In2Ga4O9 (10-13) (space group P-3c1, trigonal) by r2SCAN meta-GGA → surface energy 1.45 J m⁻²
ZrBi (space group Cmcm), (010) surface by r2SCAN meta-GGA → surface energy 0.68 J m⁻²
RuSbS (100) (space group P21/c, monoclinic) by r2SCAN+rVV10 → surface energy 1.53 J m⁻²
Ag2CdGeTe4 (space group I-4), (110) surface by r2SCAN+rVV10 → surface energy 0.50 J m⁻²
La3ZnO (101) (space group Imma, orthorhombic) by r2SCAN+rVV10 → surface energy 1.04 J m⁻²
La3Mg7In4 (001) (space group C2/m, monoclinic) by r2SCAN+rVV10 → surface energy 0.98 J m⁻²
HfZr2C2 (131) (space group C2/m, monoclinic) by r2SCAN meta-GGA → surface energy 1.93 J m⁻²
Y3Ga3Al2SnO14 (11-21) (space group P321, trigonal) by r2SCAN meta-GGA → surface energy 1.23 J m⁻²
Hf5Rh2In4 (010) (space group Pbam, orthorhombic) by r2SCAN meta-GGA → surface energy 1.73 J m⁻²
BaP8 (001) (space group P-1, triclinic) by r2SCAN meta-GGA → surface energy 0.53 J m⁻²
NbW4 (11-20) (space group R-3m, rhombohedral) by r2SCAN meta-GGA → surface energy 3.29 J m⁻²
Ba2ZnTeO6 (111) (space group Fm-3m, cubic) by r2SCAN meta-GGA → surface energy 0.96 J m⁻²
SrAu2SiSe4 (space group I222), (001) surface by r2SCAN+rVV10 → surface energy 0.21 J m⁻²
TaNb2C2 (010) (space group C2/c, monoclinic) by r2SCAN meta-GGA → surface energy 2.96 J m⁻²
Ti2C (space group Fd-3m), (100) surface by r2SCAN meta-GGA → surface energy 2.06 J m⁻²
Na2SrCl4 (021) (space group Cmcm, orthorhombic) by r2SCAN meta-GGA → surface energy 0.29 J m⁻²
Ag2HgGeS4 (310) (space group Pna21, orthorhombic) by r2SCAN meta-GGA (remark: perhaps lowered by a distortion) → surface energy 0.25 J m⁻²
Nb3B2 (space group P4/mbm), (100) surface by r2SCAN meta-GGA → surface energy 3.30 J m⁻²
Sr2Ag3Al (space group Cm), (31-2) surface by r2SCAN meta-GGA → surface energy 0.68 J m⁻²
BaAg2Te2 (space group Pnma), (012) surface by r2SCAN meta-GGA → surface energy 0.43 J m⁻²
CaZn2Sb2 (space group P-3m1), (0001) surface by r2SCAN meta-GGA → surface energy 0.33 J m⁻²
Sr2La2O5 (001) (space group C2/c, monoclinic) by r2SCAN meta-GGA → surface energy 0.81 J m⁻²
Mg3HgTe4 (110) (space group I-42m, tetragonal) by r2SCAN+rVV10 → surface energy 0.41 J m⁻²
Hf2AuAl3 (02-21) (space group R-3m, rhombohedral) by r2SCAN+rVV10 → surface energy 2.05 J m⁻²